DFT results

r2SCAN+rVV10 gives the band of the bend of CH bonded to two C and Ru (mixed with the C-C stretch of CH bonded to two C and Ru; the 3rd highest in wavenumber of 5 such; 3 modes per cell) at the reacting site after the step O-H* + Ru(EtCp)2 → O-Ru(EtCp)* + EtCpH on hydroxylated α-Al$_2$O$_3$(0001) slab bearing 15.3 bridging OH per square nanometer of surface (1.4 nm² cell) (remark: not checked against measurements; the product may have lower forms) an IR intensity per cell with the field normal to the surface of 5.8 km/mol.
RPBE on r2SCAN+rVV10 geometries predicts that single Pb atom on suspended single-layer GaSe with one V_Se in the top face (remark: the same calculation in r2SCAN+rVV10 missed its lab check; may not be converged) has a depth of the deepest binding site below the free-atom energy (positive if bound) of 1.71 eV, a penetration transition-state energy vs. free atom of 0.51 eV, an energy of the most strongly bound site measured from the adatom state on the pristine sheet of -1.34 eV and an E$_{TS}$ for penetration vs. adatom on the pristine sheet of 0.88 eV.
HISS predicts that germanium substituting for lanthanum in hexagonal La$_2$O$_3$ (#164) (net spin 1 μB at charge 0 and 0 μB at charge -1, in a metastable form at charge -1) (remark: one charge is never the lowest (negative U); such values missed their lab check) has an E$_{rel}$ (q = 0, from the q = -1 geometry) of 1.86 eV and an E$_{rel}$ (q = -1, from the q = 0 geometry) of 1.95 eV.
rev-vdW-DF2 predicts that the reaction [CH3][N]1[Si]2[N]([CH3])[C]12[CH3]* → cyclo[C(CH3)N(CH3)SiN(CH3)]* on Ni(111) (remark: an earlier saddle may be higher; further bonds break past the saddle) has a breaking Si-C bond distance at the TS of 2.59 Å, an imaginary frequency of the transition state (magnitude, rigid slab) of 233 1/cm, a transition-state net Bader charge of the adsorbate of -0.04 e and a zero-point vibrational energy correction to the forward reaction barrier of -0.03 eV.